First-principles data

According to r²SCAN, Ta4Cr in I4/m has an Im ε_inter at ħω = 0.5 eV of 96, an Im ε_inter at ħω = 0.75 eV of 57, an Im ε_inter at ħω = 1 eV of 45, an Im ε_inter at ħω = 1.25 eV of 27, an Im ε_inter at ħω = 1.5 eV of 19 and an Im ε_inter at ħω = 2 eV of 19. According to r²SCAN, F12Pd3Rb2Zn in C2/m, #12 has a n(F 2p) per atom summed over filled states of 5.6 and an E_F-referenced center of mass of the occupied F 2p partial DOS of -4.51 eV. According to r²SCAN, Ag4Al5Ba2Li in Amm2, #38 has an Im ε_inter at ħω = 3 eV of 12 and an Im ε_inter at ħω = 5 eV of 4.6. According to r2SCAN+rVV10, K2GeSe3 in P-1 has an elastic modulus c44 of 12.6 GPa, an elastic modulus c55 of 6.4 GPa, an elastic modulus c66 of 5.2 GPa, an elastic modulus c14 of 2.0 GPa, an elastic modulus c15 of -2.7 GPa and an elastic modulus c16 of -2.6 GPa. At the r²SCAN level, Ca2Pd in I4/mcm shows a D(E_F) of 0.57 per eV per atom. At the r²SCAN level, F8Lu2Pb in C2/m, #12 shows a hole eff. mass (17° from a) of 4.1 m_e, a m*_h,b of 8.2 m_e and a hole effective mass at 17° from the c* axis of 17 m_e. According to r²SCAN, Fe4Pd15Cu in P4/mmm has a maximum ρλ over the transport axes of 14.5 ×10⁻¹⁶ Ω m² and a spin polarisation of the current of 62 %. At the r2SCAN+rVV10 shifted to the HSE06 gap level, C3H6ClN3O4 in Cmc21, #36 shows a n_∞ of 1.70, an optical dielectric constant of 2.89, a n(589 nm) of 1.73, a zero-frequency electronic birefringence Δn(0) of 0.071, a birefringence (λ = 589 nm) of 0.076 and an Abbe value of 33. At the r2SCAN+rVV10 level, C4H7K3O12P2 in P-1 shows a n(P 3p) per atom summed over filled states of 1.1, an occupied P 3p band center relative to the valence band maximum of -4.75 eV, a n(O 2p) per atom summed over filled states of 4.9 and an occupied O 2p band center relative to the valence band maximum of -2.62 eV. At the r2SCAN+SOC level, CoRhTi6 in I4/mmm, #139 shows a magnetocrystalline anisotropy constant of -0.11 MJ/m³ and a magnetocrystalline energy of -0.084 meV per magnetic atom. At the r2SCAN+U level, BaFe2NdO5 in P4/mmm, #123 shows a highest spin magnetic moment μ_spin in any atom-centred sphere with 4f moments left out of 3.70 Bohr magnetons. According to r2SCAN shifted to the HSE06 gap, P14SrZn in Pnma, #62 has a calculated E_onset − E_g of 0.19 eV, a lowest photon energy with direct absorption coefficient α_dir ≥ 10 μm⁻¹ of 2.54 eV, a direct absorption coefficient at 589 nm of 1.3 per μm and a η_max of an ideal 0.5 μm thick solar cell (direct transitions only) of 19.3 %. At the r²SCAN level, KMnO8Tc2 in P-3m1, #164 shows an ε′(633 nm) of 3.2 and an imaginary part of the dielectric constant at a wavelength of 633 nm of 3.5. At the r²SCAN level, CrMoW6 in P4/mmm, #123 shows a maximum ρλ over the transport axes of 9.89 ×10⁻¹⁶ Ω m². At the r²SCAN level, Mg2Pd4YZn in R-3m, #166 shows an average QTAIM charge of Y of 1.70 e, an average QTAIM charge of Mg of 1.56 e, an average QTAIM charge of Pd of -1.29 e and an average QTAIM charge of Zn of 0.32 e. According to r²SCAN, Mg2Pt3Au3 in Pmmm has a B_0 of 166 GPa. According to r²SCAN, CaCu2HgO6Ra2 in P4/mmm, #123 has a CBM effective mass of 0.87 m_e. At the r2SCAN+U+rVV10 level, Cl6CrNaRb2 in Fm-3m, #225 shows a ⟨μ_spin(Cr)⟩ including induced moments of 3 Bohr magnetons. At the r2SCAN+SOC level, Cd3Cl8Sn in R-3m, #166 shows a SOC-induced valence-band spin splitting of 0.00 meV, a valence-band spin-splitting strength α_v of 0.00 eV Å, a CB spin splitting of 0.00 meV and a spin-splitting coefficient α_CB of 0.00 eV Å. At the r²SCAN level, Mg3Pd in P63cm shows a reflectivity for light of wavelength 450 nm of 70 %, a reflectivity for light of wavelength 550 nm of 70 %, a reflectivity for light of wavelength 633 nm of 74 % and a reflectivity for light of wavelength 650 nm of 74 %. At the r2SCAN shifted to the HSE06 gap level, AgF7Sr3 in Cmcm, #63 shows a lowest photon energy with direct absorption coefficient α_dir ≥ 1 μm⁻¹ of 5.39 eV, a calculated E_onset − E_g of 1.08 eV, a lowest photon energy with direct absorption coefficient α_dir ≥ 10 μm⁻¹ of 7.48 eV, a direct absorption coefficient at 589 nm of 0.00 per μm and a η_max of an ideal 0.5 μm thick solar cell (direct transitions only) of 0.0 %. At the r2SCAN+rVV10 level, Na8HfSb4 in Fd-3m shows an energy offset between the first and second valence bands of 0.00 eV. According to r²SCAN, AuHf2Nb in P4/mmm, #123 has a calculated band gap of 0.00 eV. According to r²SCAN, AuLa4Rh3 in Pmm2, #25 has a DOS at the Fermi level (SOC included) of 0.57 per eV per atom.